{"compound": "cubic LaYAgCu", "space_group": "F-43m", "system": "(110) face, slab thickness = 10.2 Å", "method": "r2SCAN+SOC", "density of states within about 0.2 eV of the Fermi level [states/eV per atom]": 0.910}
{"compound": "monoclinic Au5Zn2", "space_group": "C2/c", "system": "(110) face, slab thickness = 9.1 Å", "method": "r2SCAN meta-GGA", "density of states within about 0.2 eV of the Fermi level [states/eV per atom]": 0.287}
{"compound": "VMo4", "space_group": "C2/m", "system": "(100) surface, 6.3 Å film", "method": "DFT (PBEsol)", "density of states within about 0.2 eV of the Fermi level [states/eV per atom]": 0.926}
{"compound": "tetragonal RhCu5", "space_group": "P4/mmm", "system": "(110) face, slab thickness = 11.0 Å", "method": "HISS", "density of states within about 0.2 eV of the Fermi level [states/eV per atom]": 0.289}
{"compound": "tetragonal Sc4AsSe4", "space_group": "I4/m", "system": "(001) face, slab thickness = 10.8 Å", "method": "r2SCAN meta-GGA", "density of states within about 0.2 eV of the Fermi level [states/eV per atom]": 0.294}
{"compound": "tetragonal CaCo2Si2", "space_group": "I4/mmm", "system": "(100) face, slab thickness = 5.8 Å", "method": "HSEsol", "density of states within about 0.2 eV of the Fermi level [states/eV per atom]": 0.533}
{"compound": "monoclinic Sc2W2C3", "space_group": "C2/m", "system": "(001) face, slab thickness = 10.3 Å", "method": "DFT (PBEsol)", "density of states within about 0.2 eV of the Fermi level [states/eV per atom]": 0.619}
{"compound": "trigonal CuZnTe2", "space_group": "P3m1", "system": "(11-20) face, slab thickness = 6.2 Å", "method": "DFT (PBEsol)", "density of states within about 0.2 eV of the Fermi level [states/eV per atom]": 0.743}
{"compound": "cubic RuPdAs", "space_group": "F-43m", "method": "r2SCAN meta-GGA", "density of states within about 0.2 eV of the Fermi level [states/eV per atom]": 0.443, "mean Fermi velocity [10⁵ m/s]": 6.528}
{"compound": "rhombohedral Ru3RhCo3", "space_group": "R3m", "method": "vdW-DF2", "density of states within about 0.2 eV of the Fermi level [states/eV per atom]": 1.271, "spin polarisation near the Fermi level [%]": -18.39, "largest spin moment on one atom [μB]": 1.499}
{"compound": "monoclinic MnCo4Pd", "space_group": "P2/m", "method": "DFT (PBEsol)", "density of states within about 0.2 eV of the Fermi level [states/eV per atom]": 0.898, "spin polarisation near the Fermi level [%]": -41.59, "shear modulus (Hill average) [GPa]": 90.74, "Young's modulus (Hill average) [GPa]": 235.3, "largest spin moment on one atom [μB]": 2.986, "Poisson's ratio (Hill average)": 0.297}
{"compound": "Sc5AuCu4", "space_group": "P4/mmm", "method": "HSE06 hybrid DFT", "density of states within about 0.2 eV of the Fermi level [states/eV per atom]": 0.551}
{"compound": "Sr6RhSb2", "system": "slab cut parallel to the (10-10) plane, ca. 8 Å thick, in the ordered crystal's own setting, outermost Sr sites occupied by Ba", "method": "PBEsol+D3(BJ)-ATM", "density of states within about 0.2 eV of the Fermi level [states/eV per atom]": 0.609}
{"compound": "rhombohedral BaMg2Ag4Zn", "space_group": "R-3m", "system": "(11-20) face, slab thickness = 4.6 Å", "method": "HSE06 hybrid DFT", "remark": "doubtful", "density of states within about 0.2 eV of the Fermi level [states/eV per atom]": 0.255}
{"compound": "TiTaSn", "system": "slab cut parallel to the (001) plane, around 7 angstroms thick, outermost tin swapped out for antimony", "method": "DFT-LDA", "density of states within about 0.2 eV of the Fermi level [states/eV per atom]": 0.746}
{"compound": "V3WRu2", "system": "(010) film, about 13 Å thick ({110} on the underlying cubic axes)", "method": "HSEsol", "density of states within about 0.2 eV of the Fermi level [states/eV per atom]": 0.466}